First-principles data

Crystal	System	Method	Remark	Result
am-SiO$_2$ with a surface OH concentration of 4.1 per nm²	Si atom (bonded to 2 F, and to O of the surface) of intact adsorbed SiF2, coverage 0.69 per nm²	r²SCAN ΔSCF on r²SCAN+rVV10 geometries	its lab check passed, but had no case like this; one small patch, and a learned potential made the glass; the surface is metastable, as it has a lower form; at best metastable, as a reacted form is lower	Si 2p3/2 core-electron binding energy (CEBE) from the adsorbate-free substrate's vacuum level on a scale anchored to one measured line 107.96 eV; Si 2p3/2 chemical shift referenced to the substrate's own Si 2p3/2 line -0.90 eV; initial-state contribution to the Si 2p3/2 core-level shift relative to the substrate peak -1.48 eV; final-state contribution to the Si 2p3/2 core-level shift relative to the substrate peak 0.58 eV
p(2×2) asymmetric-dimer reconstruction of clean Si(100)	surface Si atom (bonded to 3 Si, and to O of the adsorbate; 0.4 Å below the adsorbate-free surface's top heavy atom) beside intact adsorbed Mo(CO)6, coverage 0.85 per nm²	r²SCAN ΔSCF on r²SCAN+rVV10 geometries	its lab check passed, but had no case like this; at best metastable, as a reacted form is lower	Si 2p3/2 core-electron binding energy (CEBE) from the adsorbate-free substrate's vacuum level on a scale anchored to one measured line 105.30 eV; Si 2p3/2 chemical shift referenced to the substrate's own Si 2p3/2 line 1.06 eV; initial-state contribution to the Si 2p3/2 core-level shift relative to the substrate peak 0.99 eV; final-state contribution to the Si 2p3/2 core-level shift relative to the substrate peak 0.07 eV
adsorbate-free (111) surface of CoSi$_2$ with Si/Co/Si as its top three atomic layers	surface Si atom (bonded to 4 Co; 2.9 Å below the surface's top heavy atom; one of 9 alike)	RPBE ΔSCF on r²SCAN+rVV10 geometries	its lab check passed, but had no case like this	E$_B$(Si 2p3/2) (E$_F$ = 0, calibrated to one experimental line) 99.44 eV; Si 2p3/2 chemical shift referenced to the substrate's own Si 2p3/2 line -0.05 eV
NiSi(010) (clean surface, Pnma indexing, b = shortest axis)	surface Si atom (bonded to 4 Ni and Si, and to Cl of the adsorbate; 0.2 Å above the adsorbate-free surface's top heavy atom) beside reacted SiCl2 (split into ClSi (on Ni and Si) and Cl (on Si)), coverage 0.89 per nm²	PBEsol ΔSCF on r²SCAN+rVV10 geometries	its lab check passed, but had no case like this; the thin slab distorts; the surface is metastable, as it has a lower form; other products may be lower	E$_B$(Si 2p3/2) (E$_F$ = 0, calibrated to one experimental line) 100.10 eV; Si 2p3/2 chemical shift referenced to the substrate's own Si 2p3/2 line 0.33 eV
clean Ir(111)	Si atom (in C2H6ClSi; bonded to 2 C and Cl, and to Ir of the surface) of reacted SiMe2Cl2 (split into C2H6ClSi (on Ir) and Cl (on Ir)), coverage 0.98 per nm²	RPBE ΔSCF on r²SCAN+rVV10 geometries	its lab check passed, but had no case like this; other products may be lower	E$_B$(Si 2p3/2) (E$_F$ = 0, calibrated to one experimental line) 100.02 eV
a-Si$_3$N$_4$ with 4.3 NH$_2$/nm² and 4.3 NH/nm²	surface Si atom (bonded to 4 N; 3.6 Å below the adsorbate-free surface's top heavy atom) beside intact adsorbed Zr(NMe2)4, coverage 0.86 per nm²	r²SCAN ΔSCF on r²SCAN+rVV10 geometries	its lab check passed, but had no case like this; one small patch, and a learned potential made the glass; the surface is metastable, as it has a lower form; partly dissociated, with a bond stretched by over 18%; a bond of the surface opens	Si 2p3/2 core-electron binding energy (CEBE) from the adsorbate-free substrate's vacuum level on a scale anchored to one measured line 105.32 eV; Si 2p3/2 chemical shift referenced to the substrate's own Si 2p3/2 line 0.09 eV; initial-state contribution to the Si 2p3/2 core-level shift relative to the substrate peak 0.16 eV; final-state contribution to the Si 2p3/2 core-level shift relative to the substrate peak -0.07 eV
gaseous trimethoxy(methyl)silane (SiMe(OMe)3)	Si atom (bonded to 3 O and C), isolated molecule	PBEsol ΔSCF on r²SCAN+rVV10 geometries	-	Si 2p3/2 core ionization energy (vacuum-level reference, calibrated using one measured peak) 107.20 eV; Si 2p3/2 BE shift from Si with 4 bonded H neighbors in SiH$_4$ vapor 0.10 eV